DFT results

PET-OMAD-S (machine-learned potential) run on Ga4P2AsSb (space group I-42m) finished: shear modulus (Hill average) = 39.30 GPa, Young's modulus (Hill average) = 98.41 GPa, elastic constant C11 = 102.1 GPa, elastic constant C12 = 48.88 GPa, elastic constant C13 = 47.82 GPa, elastic constant C33 = 101.8 GPa
r²SCAN run on MgSnF6 (magnesium hexafluorostannate) (space group P312) finished: volume = 12 Å³/atom
HSE06 run on Sr2SiS4 (space group P2_1/m) finished: lowest optical phonon at the zone centre (negative if imaginary) = -41.93 cm⁻¹
r2SCAN+SOC run on Rh3AuZn2 (space group P4/mmm) finished: volume = 14 Å³/atom
PBEsol run on Cu2ZnSiS4 (copper zinc silicon sulfide) (space group Pmn2_1), +2.25% uniaxial strain along [001] finished: lowest optical phonon at the zone centre (negative if imaginary) = 65.47 cm⁻¹
TPSS run on AuGeSb (space group P2_13) (remark: doubtful: it includes the strain energy of another functional's geometry) finished: energy of formation = 0.0 eV/atom
HISS+SOC run on CdZn2TeSe2 (space group Cm) finished: theoretical band gap = 2.1 eV
PBEsol run on Bi2OSe2 (space group Cmc2_1), on the lattice of Bi2OS2 finished: theoretical smallest direct gap = 0.940 eV
SevenNet-l3i5 (machine-learned potential) run on V4GaPb (space group P4/mmm) finished: lowest optical phonon at the zone centre (negative if imaginary) = 73.68 cm⁻¹
r2SCAN+D3(BJ) run on W3MoS2Se6 (space group P3m1), +1.5% biaxial strain in the (0001) plane, other dimensions held (remark: without LO-TO splitting) finished: top optical phonon = 417 cm-1
HSE06 run on calcite (calcium carbonate) finished: theoretical band gap = 7.1 eV
HSE06 run on Ca6PtAg (space group Amm2) finished: energy of formation = -0.4 eV/atom